formula, space group, system, method, remark, result
the aqueous equilibrium [W(OH)3(H2O)3]⁺ ⇌ [W(OH)4(H2O)2] + H⁺, -, -, ωB97M-V/C-PCM//B3LYP-D4 with no outer waters and a literature proton hydration energy, the same calculation in ωB97M-V/SMD missed its lab check, negative base-10 logarithm of the acid dissociation constant at 25 °C -0.4
clean InN(11-20), -, "reaction Ge (adatom) + In (top layer) → Ge (top layer) + In (adatom) (incorporation of an adatom), 1.40 nm² cell", r2SCAN+rVV10, -, Bader charge of the Ge atom (as an adatom) 0.42 e; Bader charge of the Ge atom (in the top layer) 1.83 e
pristine Mo(110), -, "ordered monolayer of the carboxylic acid C7H6O2 (R-COOH → RCOO* + ½ H2, R = phenyl)", rev-vdW-DF2, "not checked against measurements; a small difference, which magnifies errors; at one density or more, a carboxylate has bent over, and binds through its carbon too", ΔE_rxn per additional molecule for a coverage change from 3.58 to 4.09 nm⁻² (exothermic if negative) -2.2 eV; ΔE_rxn per additional molecule for a coverage change from 4.09 to 4.77 nm⁻² (exothermic if negative) -2.2 eV
a-InGaZnO4 model prepared by cooling at 3 K/ps, -, "O atom (bonded to 2 Ga and 1 Zn; 2.70 Å from the defect) at interstitial H (charge -1; as a hydroxyl; nearest metals Ga at 2.4 Å, In at 2.6 Å, Ga at 2.7 Å, Ga at 2.9 Å and Zn at 3.1 Å)", HSE06 on r2SCAN geometries, "such values missed their lab check; a learned potential made the glass; metals trap two of the electrons, and in HSE06 such forms are almost never as stable as charge +1", C_Q (e²qQ/h) of ¹⁷O -5.60 MHz
"amorphous SiO2 with a methylated surface, used as a model of SiOCH, having 2.8 Si-CH3 and 1.4 OH per square nanometer", -, "reaction O-[C4H12NSi]* + Ru(EtCp)(dmpd) → O-Ru(EtCp)* + [C4H12NSi]dmpd (Ru(EtCp)(dmpd) = (2,4-dimethylpentadienyl)(ethylcyclopentadienyl)ruthenium) at a full inhibitor layer of bis(dimethylamino)dimethylsilane (bound by SiMe2(NMe2)2 + H* → SiC4H12N* + C2H7N; 0.7 per nm²), supercell area of 1.45 nm²", ωB97M-V//r2SCAN+rVV10, not checked against measurements; a higher saddle may lie on the way; one patch of a glass that a learned potential made; the slab may have a lower form, apparent activation energy relative to the separated reactants 2.59 eV; activation barrier from the adsorbed state 3.44 eV
surface-bound MoI2 on silicon-terminated tetragonal MoSi2(112), -, -, rev-vdW-DF2, this method missed its lab check, "formation energy with Mo(s), HI(g) and H2(g) as reference states -3.35 eV"
a free-standing (110) film of 11 cation layers cut from zinc blende (F-43m) GaN, -, "indexed on a 4.5 × 4.5 × 4.5 Å cell, bare", one-shot HSE06 on r2SCAN+rVV10 orbitals and geometries, not checked against measurements; the k-mesh can miss a band edge, "electron affinity E_vac − EC (bulk EC, avg. of both faces) 3.73 eV"
CH3N(C)CH2CH2N(CH2)CH3(a) → CH3N(C)CH2CH2N(CH)CH3(a) + H(a) on NiAl(110)-Al/Ni, -, -, rev-vdW-DF2, -, "TS C···H distance (bond cleavage) 1.75 Å; magnitude of the TS imaginary frequency with the slab atoms held fixed 779 cm⁻¹; q_ads(TS), net Bader charge -1.90 e; change in forward activation energy on including zero-point energy -0.14 eV"
a free-standing (100) film of 6 cation layers cut from monoclinic (P21/c) ZrO2, -, with 1 HCl taken up on each face per 28 Å² cell, r2SCAN+rVV10, not checked against measurements, mean nearest-neighbor cation–anion distance in cation layer 1 from the surface (two-face average) 2.151 Å; mean nearest-neighbor cation–anion distance in cation layer 2 from the surface (two-face average) 2.142 Å; mean nearest-neighbor cation–anion distance in cation layer 3 from the surface (two-face average) 2.143 Å
rutile tin dioxide, P42/mnm, point defect Co_Sn, r2SCAN, -, Bader charge of the Co atom in charge state +1 1.80 e; Bader charge of the Co atom in charge state 0 1.73 e
TaAs, I41md, "free-standing 0.8 nm diameter [100] nanowire, 10 atoms per repeat, as Ta5As5", RPBE on rescaled r2SCAN geometries, this method missed its lab check on elements' work functions, WF 3.95 eV
extra Cd atom in OSG (SiCOH) in which one quarter of the bridges are CH2, -, "q = 0, ensemble mean over amorphous models, lowest-energy site in each", DD-PBE0 on r2SCAN geometries, not checked against measurements; the glass is a bond-switching model, E_sol vs. isolated Cd atom 0.07 eV
bare RuAl(110), -, "F atom (bonded to Al and Ru of the surface; one of 3 alike) of reacted hexafluorobutadiene (split into 3 × F (on Al and Ru) and C4F3 (on Al and Ru)), coverage 1.00 per nm²", r2SCAN ΔSCF on r2SCAN+rVV10 geometries, "its lab check passed, but had no case like this; other products may be lower", "F 1s binding energy (referenced to the Fermi level, calibrated to one measured line) 684.22 eV"
a free-standing (110) film of 6 cation layers cut from tetragonal (P42/nmc) HfO2, -, "indexed on a 3.6 × 3.6 × 5.2 Å cell, with 2 HCl taken up on each face per 26 Å² cell", r2SCAN+rVV10, not checked against measurements; it may have no barrier to the lower form; only metastable, mean nearest-neighbor cation–anion distance in cation layer 1 from the surface (two-face average) 2.191 Å; mean nearest-neighbor cation–anion distance in cation layer 2 from the surface (two-face average) 2.152 Å; mean nearest-neighbor cation–anion distance in cation layer 3 from the surface (two-face average) 2.141 Å
wurtzite zinc oxide, P63mc, "Sn_Zn–Si_Zn complex, q = +2", r2SCAN, -, Bader effective charge of an individual O atom at a distance of 3.7 Å from the defect center -1.28 e; Bader effective charge of an individual Zn atom at a distance of 4.0 Å from the defect center 1.26 e; average net Bader charge of 2 zinc atoms at a distance of 4.1 Å from the defect centre 1.27 e; Bader effective charge of an individual Zn atom at a distance of 4.2 Å from the defect center 1.28 e; Bader effective charge of an individual O atom at a distance of 4.7 Å from the defect center -1.27 e; Bader effective charge of an individual Zn atom at a distance of 4.7 Å from the defect center 1.28 e
"As-doped Si3Ge (P-4m2, 3.12% of Ge sites substituted, 3.8×10²⁰ cm⁻³)", -, "long-range-ordered alloy, regularly spaced neutral dopants, constrained to the pristine r2SCAN cell, no SO coupling", r2SCAN, the same calculation in HSE06 missed its lab check, optical effective mass m*_opt from rigidly filling the undoped host's conduction band with as many electrons 0.432 mₑ; unscreened plasmon energy of the undoped host at matched electron density in the rigid-band approximation (RBA) 1.10 eV
transition structure for formation of GeCl3I and SiH2ClI via gas-phase ligand exchange of GeCl4 with SiH2I2, -, S = 0 pathway, ωB97X-D3(BJ), -, d(Ge–Cl) of the breaking bond 2.59 Å; Mayer bond order for the Ge-Cl bond being cleaved 0.46; d(Si–I) of the breaking bond 2.53 Å; Mayer bond order for the Si-I bond being cleaved 0.82; forming Ge–I bond length 2.57 Å; Mayer bond order of the forming Ge-I bond 0.77
amorphous In-Ga-Zn-O (In:Ga:Zn = 3:1:2), -, "O atom (bonded to 3 In and 1 Zn at 2.04 to 2.19 Å), no defects, quench #7", LAK on r2SCAN geometries, such values missed their lab check; a learned potential made the glass, C_Q (e²qQ/h) of ¹⁷O -1.51 MHz
MoO2(HBr)NBr* on the Mo/N-terminated β-Mo2N(001) surface, -, -, rev-vdW-DF2, -, "shortest Mo_ads–Mo_surf distance 2.69 Å; d_min(Br–Mo), adsorbate Br to surface Mo 2.60 Å; d_min(N–Mo), adsorbate N to surface Mo 1.75 Å; d_min(O–Mo), adsorbate O to surface Mo 1.98 Å; longest molybdenum-bromine bond length in the adsorbate 2.90 Å; r(Br–H) within the adsorbate 1.44 Å"
pristine Cu(111), -, "surface Cu atom (bonded to 9 Cu, and to In of the adsorbate; level with the adsorbate-free surface's top heavy atom; one of 3 alike) beside reacted (3-dimethylaminopropyl)dimethylindium (split into C6H15InN (on Cu) and CH3 (on Cu)), surface coverage 1.14 nm⁻²", RPBE ΔSCF on r2SCAN+rVV10 geometries, "its lab check passed, but had no case like this; other products may be lower", "Cu 2p3/2 binding energy (referenced to the Fermi level, calibrated to one measured line) 932.74 eV; Cu 2p3/2 binding energy shift relative to the substrate peak -0.07 eV"
clean Cu2O(111), -, "ordered monolayer of the carboxylic acid C13H23F3O2 (R-COOH → RCOO* + H*, R = 12,12,12-trifluorododecyl, H* on a surface anion), 3.23 molecules per square nanometre, with 1 in the computational cell", rev-vdW-DF2, "a non-stoichiometric surface may be more stable; protons moved, so the layer isn't quite the equation's product; includes a rearrangement of the surface", number of gauche defects in the tails 0 per cell; ⟨N_bonds⟩ (molecule–surface) 1 per molecule; d(O_mol–Cu_surf) 1.86 Å
Si(111) with a monolayer of H (one on each outermost Si atom), -, "etch step (*Si)Si(OH)3 → *Si(OH) + Si(OH)2(g) (Si(OH)2 leaving), in-plane cell area of 1.15 nm²", HSE06-D3(BJ)//r2SCAN+rVV10, "its k-points omit Γ, so the gap may be too wide", "calculated electronic band gap of the thin slab prior to the step, with surface states included 1.86 eV; highest occupied level of the slab relative to the vacuum level before reaction -5.28 eV; pre-reaction lowest unoccupied energy level of the slab with respect to vacuum -3.43 eV; calculated Eg (thin slab with surface states, after the step, any gaseous product desorbed) 1.84 eV; E_HOMO of the reacted slab (E_vac = 0, any gas product removed) -5.22 eV; vacuum-referenced energy of the slab's lowest unoccupied state after reaction and desorption of any volatile product -3.38 eV"
gaseous Fe(CO)2(CNMe), -, name: dicarbonyl(methyl isocyanide)iron, ωB97M-V//ωB97X-D3(BJ), not checked against measurements; a ground state's spin is unsure; spin-contaminated, AEA 1.01 eV
the aqueous cleavage of the Si-Si bond of SiH(OH)-SiH2 in the ring SiH(OH)(SiH2)3 (a cluster model of amorphous silicon) by OH⁻, -, "3 further explicit waters, etchant at 1 mol/L, associative path", DLPNO-CCSD(T)/CBS//B3LYP-D4 plus ωB97M-V/SMD solvation, this method missed its lab check, "ΔG(separated reactants → reactant complex) at 25 °C -21.8 kJ mol⁻¹; Gibbs free energy change at 25 °C from the separated reactants to transition state 1 (Si-O bond-forming step) 35.9 kJ mol⁻¹; ΔG(INT1, adduct) at 25 °C relative to separated reactants -6.2 kJ mol⁻¹; G_rel of the second TS (Si–Si bond rupture, 25 °C, zero at the isolated reactants) -4.1 kJ mol⁻¹; relative free energy of the bond-cleaved second intermediate bearing a new group on its center (25 °C, sum of isolated reactants set to zero) -57.5 kJ mol⁻¹; ΔG(TS3, 2 H transfers) vs. separated reactants at 25 °C -34.1 kJ mol⁻¹"
TaSi2 (tantalum disilicide), P6222, "point defect Ta_i, (Ta-Si)_Si dumbbell interstitial, roughly ∥ ⟨1-22⟩", r2SCAN + dilute-defect thermodynamics, not checked against measurements, "apparent defect formation energy at 300 °C, stoichiometric composition 6.93 eV; effective defect formation energy E_f,eff from the local Arrhenius slope of concentration at 300 °C, off-stoichiometric with 0.2 at.% excess Si 8.93 eV; effective defect formation energy E_f,eff from the local Arrhenius slope of concentration at 300 °C, off-stoichiometric with 0.2 at.% excess Ta 4.67 eV"
gas-phase ion-pair formation e⁻ + Et2S2 → CH3CH2S⁺ (rearranged) + CH3CH2S⁻ + e⁻, -, parent molecule: diethyl disulfide, ωB97M-V//ωB97X-D3(BJ), not checked against measurements, thermochemical reaction threshold ΔE(0 K) 8.03 eV
Mg(C5H5)2(cr), -, "molecular crystal, space group P21/c, Z = 2 in the primitive cell, hypothetical structure based on the Fe analogue", r2SCAN+rVV10//rev-vdW-DF2, the same calculation in rev-vdW-DF2 missed its lab check on differences between like compounds, electronic energy change on sublimation (no vibrational terms) 85.9 kJ mol⁻¹; ΔH_sub(298 K) 79.6 kJ mol⁻¹
bare Ru(0001) surface, -, "HfCl4 adsorbed on a full inhibitor layer of butanal (bound by butanal → C4H7O* + ½ H2; 3.8 per nm²), supercell area of 1.57 nm²", transition-state theory on optB88-vdW//r2SCAN+rVV10, not checked against measurements; it binds more strongly between the inhibitors; with estimated vibrations, activation energy for molecular desorption from the Arrhenius equation at 250 °C 0.49 eV; log10 of the rate constant for non-dissociative desorption in s⁻¹ at 150 °C 10.7; log10 of the rate constant for non-dissociative desorption in s⁻¹ at 250 °C 11.8; log10 of the rate constant for non-dissociative desorption in s⁻¹ at 350 °C 12.5
zinc-blende cadmium telluride, F-43m, "point defect Zn_Cd, uncharged", r2SCAN, a lower structure may have been missed; this charge state may not be the stable one, isotropic on-site force constant of Zn 4.4 eV/Å²
gas-phase oxidative addition Mo(CH2CHCH2)Cp(CO) + Si2H6 → Mo(CH2CHCH2)(SiH3)2Cp(CO), -, -, ωB97X-D3(BJ), -, "TS entropy at 298 K and 1 bar relative to separated reactants (singlet pathway, step 2 of 2) -201.8 J/(mol K); ZPE contribution to ΔH‡ referenced to infinitely separated reactants (singlet channel, step 2 of 2) 15.4 kJ mol⁻¹"
gas-phase dissociative electron attachment e⁻ + Ir(hfac)(C2H4)2 → Ir(hfac)(C2H4)⁻ + C2H4, -, hfac: hexafluoroacetylacetonato, ωB97M-V//ωB97X-D3(BJ), not checked against measurements, thermochemical reaction threshold ΔE(0 K) 0.39 eV
HfZrO4 (HZO), Pc, "point defect N_O, atomically ordered alloy, global-minimum geometry for each charge state q", r2SCAN, its two charges lie on unlike sites or axes; not checked against measurements, transition level (+/−) above Ev 1.04 eV; pressure coefficient of the (+1/-1) transition level relative to the valence band maximum -7 meV/GPa; pressure coefficient of EC − ε(+1/-1) 20 meV/GPa